Task: estimate the r²SCAN+rVV10//rev-vdW-DF2 result for the reaction IrF6* → IrF5* + F* on Al/Ir-terminated IrAl(110) precovered with 7.8 H per nm² (1.02 nm² cell) (remark: the same calculation in rev-vdW-DF2 missed its lab check on clean surfaces' barriers; the layer rearranges into a higher form than its reference, and a lower one may exist).
Answer: transition-state level on the energy profile, with the gas-phase reactant as zero -4.52 eV

Task: estimate the finite-field PBEsol result for those unreacted O-H bonds that were held in place (4 per cell) around the step O-H* + Mo(NtBu)2(NMe2)2 → O-Mo(NtBu)2(NMe2)* + HNMe2 on SiO2(101) (α-cristobalite, 4.9 single silanols/nm²) (1.6 nm² surface cell) (remark: not checked against measurements; each bond is taken as a local mode).
Answer: summed IR stretch intensity (before the step, E ⊥ surface) 24 km/mol

Q: What does PBEsol on rescaled r²SCAN geometries give for P trapped at a vacancy of N in MoN (Pnma) (P next to 6 Mo and 6 N, including the vacancy's formation, P taken from P2 gas, removed N referred to the pure element) (remark: not checked against measurements; the defect's cell may have distorted, which slightly raises its energy)?
A: The heat of solution without zero-point correction is 1.48 eV and the solution energy E_sol with r²SCAN ZPE is 1.54 eV.

Task: estimate the HSE06 on r²SCAN geometries result for a Ga atom (bonded to 4 O; 2.80 Å from the defect) at an O vacancy holding two H (charge +2; as one H on metal and a hydroxyl; the missing O was bonded to 2 Ga and 2 Zn; nearest metals Zn at 1.5 Å, Ga at 1.9 Å, Zn at 2.2 Å, Ga at 2.3 Å and Ga at 3.3 Å) in amorphous In-Ga-Zn oxide (In:Ga:Zn = 1:3:2) (remark: such values missed their lab check; a learned potential made the glass; the sign means little, as η is near 1).
Answer: ⁷¹Ga QCC (C_Q) 17.5 MHz